DFT results

Compound; Space group; Case; Functional; Result; measured
AgInSe2; R-3m; -; DFT-r2SCAN; "D_calc 7.000 g/cm^3; mean distance to the closest neighbouring atom 2.806 Å; length of lattice vector a 3.965 Å; c 19.90 Å; average nearest-neighbor distance at the 6-coordinate In site 2.786 Å"; "a = 3.947, c = 19.884 Å (α-NaFeO2 type, 300 K, high-pressure phase, metastable at 1 bar); AgInSe2 (chalcopyrite, I-42d): density = 5.8 g/cm³"
CaSnCl₆; No. 148; -; DFT-HSE06; "D_calc 2.829 g/cm^3; mean distance to the closest neighbouring atom 2.488 Å; length of lattice vector a 6.503 Å; c 17.86 Å; average nearest-neighbor distance at the 6-coordinate Sn site 2.445 Å"; -
GaBN₂; No. 160; -; DFT-r2SCAN; "D_calc 5.219 g/cm^3; mean distance to the closest neighbouring atom 1.670 Å; length of lattice vector a 2.893 Å; c 28.59 Å; average N-site bond length (first coordination sphere) 1.764 Å"; -
Ag₅Co₂S₄Br; No. 44; -; DFT-PBEsol; "D_calc 6.703 g/cm^3; mean distance to the closest neighbouring atom 2.424 Å; length of lattice vector a 8.434 Å; cell length b 8.460 Å; c 6.008 Å; average Ag-site bond length (first coordination sphere) 2.937 Å"; -
GaN; P63/mmc; -; r2SCAN+rVV10; "D_calc 4.576 g/cm^3; mean distance to the closest neighbouring atom 1.839 Å; length of lattice vector a 3.186 Å; c 6.914 Å; average nearest-neighbor distance at the 3-coordinate Ga site 1.839 Å"; GaN (wurtzite, P63mc): density = 6.095 g/cm³ (300 K)
SrZnIn₃; No. 107; -; DFT-r2SCAN; "D_calc 6.375 g/cm^3; mean distance to the closest neighbouring atom 2.868 Å; length of lattice vector a 4.629 Å; c 12.10 Å; average nearest-neighbor distance at the 5-coordinate Zn site 2.752 Å"; -
Ba₂AgGa₂O₆; No. 12; -; DFT-r2SCAN; "D_calc 5.254 g/cm^3; mean distance to the closest neighbouring atom 2.008 Å; length of lattice vector a 12.00 Å; cell length b 5.808 Å; c 6.072 Å; angle between the a and c axes of the conventional cell 112.6 °"; -
LiCoN; No. 31; -; DFT-PBEsol; "D_calc 4.779 g/cm^3; mean distance to the closest neighbouring atom 1.868 Å; length of lattice vector a 2.760 Å; cell length b 4.775 Å; c 4.212 Å; average nearest-neighbor distance at the 3-coordinate Co site 1.820 Å"; -
Sr3Bi2S6; R-3m; -; HSE06+D3; "D_calc 4.923 g/cm^3; mean distance to the closest neighbouring atom 2.883 Å; length of lattice vector a 4.140 Å; c 59.53 Å; average S-site bond length (first coordination sphere) 2.933 Å"; -
ordered SnZnSe₀.₅Te₁.₅; No. 166; -; DFT-r2SCAN; "D_calc 6.547 g/cm^3; mean distance to the closest neighbouring atom 2.941 Å; length of lattice vector a 4.184 Å; c 41.65 Å; average nearest-neighbor distance at the 6-coordinate Zn site 2.846 Å"; -
MnCoP; No. 129; -; DFT-PBEsol; "D_calc 7.261 g/cm^3; mean distance to the closest neighbouring atom 2.221 Å; length of lattice vector a 3.410 Å; c 5.698 Å; average nearest-neighbor distance at the 8-coordinate Co site 2.308 Å"; -
Ca₂MgAuN; No. 123; -; DFT-r2SCAN; "D_calc 5.281 g/cm^3; mean distance to the closest neighbouring atom 2.453 Å; length of lattice vector a 4.865 Å; c 4.190 Å; average nearest-neighbor distance at the 12-coordinate Au site 3.287 Å"; -
BiGaO₃; No. 167; -; DFT-PBEsol; "D_calc 9.360 g/cm^3; mean distance to the closest neighbouring atom 2.053 Å; length of lattice vector a 5.525 Å; c 13.15 Å; average nearest-neighbor distance at the 3-coordinate Bi site 2.339 Å"; -
Cd₂CoC₁₀N₄O₈H₁₄Cl₄; No. 2; -; DFT-HSE06; "D_calc 2.231 g/cm^3; mean distance to the closest neighbouring atom 1.312 Å; length of lattice vector a 6.636 Å; c 10.64 Å; average nearest-neighbor distance at the 4-coordinate Co site 2.098 Å"; -
BiTe; No. 225; (001)-plane biaxial strain: -1.5%; DFT-r2SCAN; "D_calc 8.470 g/cm^3; mean distance to the closest neighbouring atom 3.186 Å; d_min(Te–first shell) 3.186 Å; longest Te bond length in the first coordination shell 3.251 Å; out-of-plane strain ε⊥ for the (001) orientation 0.521 %"; unstrained BiTe (tsumoite, P-3m1): density = 8.23 g/cm³ (calculated from X-ray cell)
ordered MoS₀.₅Se₁.₅; No. 8; -; r2SCAN+rVV10; "D_calc 6.115 g/cm^3; mean distance to the closest neighbouring atom 2.483 Å; length of lattice vector a 11.77 Å; cell length b 6.520 Å; c 8.693 Å; angle between the a and c axes of the conventional cell 131.4 °"; -
Zr₄PtIn₂Ga; No. 107; -; DFT-r2SCAN; "D_calc 8.821 g/cm^3; mean distance to the closest neighbouring atom 2.968 Å; length of lattice vector a 4.389 Å; c 33.59 Å"; -
TiIrRhCd; F-43m; -; DFT-r2SCAN; "D_calc 12.30 g/cm^3; mean distance to the closest neighbouring atom 2.713 Å; length of lattice vector a 6.265 Å; average nearest-neighbor distance at the 12-coordinate Cd site 2.853 Å"; -
Ti₂Pd₃Au₄; No. 12; -; DFT-r2SCAN; "D_calc 13.91 g/cm^3; mean distance to the closest neighbouring atom 2.733 Å; length of lattice vector a 9.133 Å; cell length b 3.918 Å; c 8.554 Å; angle between the a and c axes of the conventional cell 110.2 °"; -
Nb2Mn3Co; R-3m; -; DFT-r2SCAN; "D_calc 8.881 g/cm^3; mean distance to the closest neighbouring atom 2.491 Å; length of lattice vector a 4.672 Å; c 12.15 Å; average nearest-neighbor distance at the 6-coordinate Mn site 2.369 Å"; -
Hf₂TiMoO₈; No. 12; -; DFT-r2SCAN; "D_calc 7.438 g/cm^3; mean distance to the closest neighbouring atom 1.999 Å; length of lattice vector a 9.447 Å; cell length b 6.284 Å; c 4.729 Å; angle between the a and c axes of the conventional cell 90.29 °"; -
WTe₂; No. 186; -; r2SCAN+rVV10; "D_calc 9.504 g/cm^3; mean distance to the closest neighbouring atom 2.736 Å; length of lattice vector a 3.527 Å; c 14.24 Å; average nearest-neighbor distance at the 6-coordinate W site 2.736 Å"; WTe2 (Pmn21): density = 9.43 g/cm³
Ti4IrNiAl6; Imm2; -; DFT-r2SCAN; "D_calc 5.603 g/cm^3; mean distance to the closest neighbouring atom 2.718 Å; length of lattice vector a 3.861 Å; cell length b 3.880 Å; c 23.91 Å; average nearest-neighbor distance at the 12-coordinate Ir site 2.759 Å"; -
MnZnS₂; No. 156; alternating spin-up and spin-down (101̄1) planes; DFT-r2SCAN; "D_calc 3.728 g/cm^3; mean distance to the closest neighbouring atom 2.348 Å"; -